DyTiO3Cl (space group C2/m) was studied in r²SCAN, where its electron Frohlich coupling equals 7.78 and its mean longitudinal polar phonon equals 65 meV.
TlBS3 (space group P21/c) was studied in r²SCAN, where its static permittivity equals 19.6.
Within r²SCAN, CuSc5S8 (space group F-43m) (remark: signs depend on the cell's orientation) is found to have a piezoelectric stress coefficient (e14) of 0.07 C/m².
Within HSE06 with spin–orbit coupling, free carriers (electrons) in defect chalcopyrite cadmium gallium selenide (space group I-4, No. 82) is found to have a Seebeck coefficient at 900 K (doping 1e+18 per cm³) of -417 μV/K, a Seebeck coefficient at 900 K (doping 1e+19 per cm³) of -226 μV/K and a Seebeck coefficient at 900 K (doping 1e+20 per cm³) of -84 μV/K.
Within r²SCAN, Mg3SiO4F2 (space group Pnma) is found to have a mean phonon frequency (Mg) of 333 cm-1, a mean phonon frequency (Si) of 603 cm-1, a mean phonon frequency (O) of 513 cm-1 and a mean phonon frequency (F) of 304 cm-1.
GaInO6Te (space group P-31c, No. 163) was studied in r²SCAN (remark: without LO-TO splitting), where its top optical phonon equals 748 cm⁻¹.
Within r²SCAN, B6Ba2CdO12 (space group R-3, No. 148) is found to have an electronic permittivity of 2.88, an ionic permittivity of 4.51, a refractive index of 1.70, a birefringence of 0.119, a reflectance below the gap of 0.067 and an electronic polarisability of 23.5 Å³ per formula unit.
NbO7Y3 (space group C2221, No. 20) was studied in r²SCAN, where its highest phonon frequency equals 863 cm-1, its highest longitudinal phonon frequency at gamma equals 863 cm-1, its mean phonon frequency equals 335 cm-1, its Debye temperature of the mean phonon frequency equals 643 K, its widest phonon gap equals 24 cm-1 and its zero point energy equals 62.3 meV/atom.